Computed values

formula & symmetry & case & functional & remark & substitutional energy [eV] \\
\hline
1T-niobium(IV) telluride & - & Ti substitutional on Nb (TiNb), 1 out of 9 & DFT (LDA) & doubtful: it includes the strain energy of another functional's geometry & -1.01 \\
rhombohedral perovskite LaCuO$_3$ & - & Br substitutional on Cu (BrCu), 1 out of 8 & vdW-DF-cx & doubtful: it includes the strain energy of another functional's geometry & 2.85 \\
tetragonal BaPtGe$_3$ & #107 & Ga substitutional on Ge (GaGe) (5-fold site), 1 out of 15 & r2SCAN+SOC & doubtful: it includes the strain energy of another functional's geometry & -0.06 \\
orthorhombic La$_2$Pt$_3$As & #69 & P substitutional on As (PAs), 1 out of 6 & SevenNet-0 (machine-learned potential) & - & -0.36 \\
rhombohedral Cd$_2$Zn$_3$Te$_5$ & #160 & As substitutional on Te (AsTe) (site 4 of 5), 1 out of 20 & SevenNet-l3i5 (machine-learned potential) & - & 0.89 \\
orthorhombic Mn$_2$HfWO$_8$ & #65 & S substitutional on O (SO) (next to 2 Mn and 1 W), 1 out of 16 & DFT-HSE06 & not the ground state; doubtful: it includes the strain energy of another functional's geometry & 3.56 \\
orthorhombic Ga$_2$Al$_3$N$_5$ & #44 & Cd substitutional on Al (CdAl) (site 2 of 2), 1 out of 15 & r2SCAN+rVV10 & - & 6.20 \\
A15 V$_3$Al & - & Pd substitutional on Al (Pd$_{\mathrm{Al}}$), 1 out of 8 & DFT-PBEsol & - & -0.55 \\
monoclinic In$_2$Ga$_2$Al$_3$As$_7$ & #8 & Mg substitutional on Al (MgAl) (site 3 of 3), 1 out of 9 & TM & doubtful: it includes the strain energy of another functional's geometry & 0.47 \\
Ti2NbAl9 & C2/m & Ga substituting for Al (site 2 of 5), 1 in 27 & DFT-r2SCAN & - & 0.05 \\
orthorhombic Si$_{11}$C & #25 & As substitutional on Si (AsSi) (site 5 of 7), 1 out of 44 & r2SCAN+SOC & doubtful: it includes the strain energy of another functional's geometry & -0.01 \\
K3Na3Nb8P5O35 & R32 & Cl substituting for O (site 6 of 7), 1 in 35 & DFT-r2SCAN & - & 3.79 \\
triclinic TaMoCo$_3$Al$_7$ & #1 & Pb substitutional on Al (PbAl) (next to 10 Al, 1 Mo and 1 Ta), 1 out of 21 & DFT-PBEsol & - & 1.77 \\
orthorhombic cadmium diphosphide & - & Co substitutional on P (CoP) (site 2 of 2), 1 out of 16 & r2SCAN+rVV10 & - & 2.80 \\
SbSeO & - & S substitutional on Sb (SSb) in a sheet, 1 out of 10 & DFT-HSE06 & doubtful: the cell isn't fully relaxed & 1.66 \\
monoclinic ScIn$_3$Ga$_4$N$_8$ & #6 & O substitutional on N (ON) (site 8 of 8), 1 out of 16 & SevenNet-l3i5 (machine-learned potential) & - & -1.96 \\
tetragonal Pd$_5$Ag$_2$Te & #107 & Se substitutional on Te (SeTe), 1 out of 4 & PET-OMAD-S (machine-learned potential) & - & 0.51 \\
FeIr6Pt & P4/mmm & Ag substituting for Ir (next to 2 Fe, 8 Ir and 2 Pt), 1 in 24 & DFT-PBEsol & - & 0.98 \\
C54 TiSi2 & Fddd & Ru substituting for Si, 1 in 24 & DFT-HSE06 & - & 1.17 \\
orthorhombic SrRh$_2$SiGe & #67 & Sb substitutional on Si (SbSi), 1 out of 6 & OFR2 & doubtful: it includes the strain energy of another functional's geometry & 0.62 \\
tetragonal RuPtNi$_3$Al$_5$ & #99 & Fe substitutional on Al (FeAl) (site 2 of 5), 1 out of 20 & SevenNet-l3i5 (machine-learned potential) & - & 1.45 \\
trigonal niobium(II) sulfide & #156 & Bi substitutional on Nb (BiNb), 1 out of 18 & rev-vdW-DF2 & doubtful: it includes the strain energy of another functional's geometry & 4.46 \\
orthorhombic Ca$_2$Zn$_4$InGa$_3$ & #21 & Sn substitutional on Zn (SnZn) (site 1 of 3), 1 out of 12 & DFT-r2SCAN & - & 0.10 \\
trigonal Au$_4$In$_3$Sn$_3$ & #156 & Ag substitutional on Au (AgAu) (site 1 of 4), 1 out of 12 & r2SCAN+SOC & doubtful: it includes the strain energy of another functional's geometry & 0.68 \\